compound, symmetry, case, method, remark, surface energy per unit area [J m-2], measured
(0 1 0) Ga2InP2As surface, #44, 18.0 Å thin film, r²SCAN, -, 0.86, -
(1 1 0) RuNiAl2 surface, #123, 6.3 Å thin film, PET-OMat-S (machine-learned potential), -, 1.88, -
(1 1 0) cubic ZrN surface, -, 9.8 Å thin film, PBEsol, doubtful: it includes the strain energy of another functional's geometry, 2.80, -
(0 1 0) monoclinic ZrO2 surface, -, 10.4 Å thin film, rigid-ion Morse (force field), -, 3.87, "ZrO2 (monoclinic, P21/c): mean surface energy 3.4 J/m² (surface enthalpy, anhydrous surface, averaged over facets, calorimetry on nanoparticles)"
(0 0 1) TiO2 surface, #62, 18.0 Å thin film, PBE, doubtful: it includes the strain energy of another functional's geometry, 0.65, "TiO2 (rutile, P42/mnm): mean surface energy 2.2 J/m² (anhydrous surface)"
(0 0 1) OsSbS surface, #14, 5.8 Å thin film, PET-OMat-S (machine-learned potential), -, 1.12, -
(0 0 1) rock salt HfN surface, #225, 4.5 Å thin film, RPBE, doubtful: it includes the strain energy of another functional's geometry, 1.40, -
(1 0 0) ordered Al0.5Ga0.5N surface, #115, 14.1 Å thin film, PET-OMat-S (machine-learned potential), -, 1.98, -
(1 0 0) PtNi3 surface, #12, 4.2 Å thin film, PBEsol, doubtful: it includes the strain energy of another functional's geometry, 2.43, -
(11-20) ordered InAs0.5P0.5 surface, #156, 6.3 Å thin film, BLYP, doubtful: it includes the strain energy of another functional's geometry, 0.34, -
(0 1 0) Li3Mg2 surface, #12, 9.6 Å thin film, PET-OMat-S (machine-learned potential), -, 0.55, -
(11-20) TiAl surface, #187, 5.8 Å thin film, PBEsol, doubtful: it includes the strain energy of another functional's geometry, 1.74, -